When Au3In2Sn2 in C2/m, #12 is calculated with r2SCAN, the states at Fermi level with spin-orbit coupling is 0.36 per eV per atom.

We ran r2SCAN on Ta6PdAu in Pm-3, #200 and found that its states at Fermi level with spin-orbit coupling is 1.38 per eV per atom.

When ScIrPtSn in F-43m is calculated with r2SCAN, the states at Fermi level with spin-orbit coupling is 0.57 per eV per atom.

We ran r2SCAN on Pd4Pt2In in C2/m, #12 and found that its states at Fermi level with spin-orbit coupling is 0.76 per eV per atom.

When Ca2InSn3 in Cmmm, #65 is calculated with r2SCAN, the states at Fermi level with spin-orbit coupling is 0.44 per eV per atom.

We ran r2SCAN on SrPuGe in P4/nmm, #129 and found that its states at Fermi level with spin-orbit coupling is 1.06 per eV per atom.

When Ag3I2Br2 in P-1, #2 is calculated with r²SCAN+rVV10, the states at Fermi level with spin-orbit coupling is 0.41 per eV per atom.

We ran r2SCAN on Ra3Am2MoO9 in P-3m1, #164 and found that its states at Fermi level with spin-orbit coupling is 0.49 per eV per atom.

We ran r²SCAN+rVV10 on Fr2InCl4 in I4/mmm, #139 and found that its states at Fermi level with spin-orbit coupling is 0.12 per eV per atom.

When PdAlIrO6 in P-31c, #163 is calculated with r2SCAN, the states at Fermi level with spin-orbit coupling is 0.31 per eV per atom.

When Pd3PtAl4 in R3, #146 is calculated with r2SCAN, the states at Fermi level with spin-orbit coupling is 0.23 per eV per atom.

When LaYInSn in Amm2, #38 is calculated with r2SCAN, the states at Fermi level with spin-orbit coupling is 0.62 per eV per atom.

We ran r2SCAN on Ca2Ir3As4 in Fmmm, #69 and found that its states at Fermi level with spin-orbit coupling is 0.54 per eV per atom.

When NiPtZn2 in I4/mmm, #139 is calculated with r2SCAN, the states at Fermi level with spin-orbit coupling is 0.29 per eV per atom and the cohesive energy with spin-orbit coupling is 3.60 eV/atom.

When Y7SbS5 in Cmcm, #63 is calculated with r2SCAN, the states at Fermi level with spin-orbit coupling is 0.57 per eV per atom.

When Cd2Re2O7 in Fd-3m is calculated with r2SCAN, the states at Fermi level with spin-orbit coupling is 0.23 per eV per atom.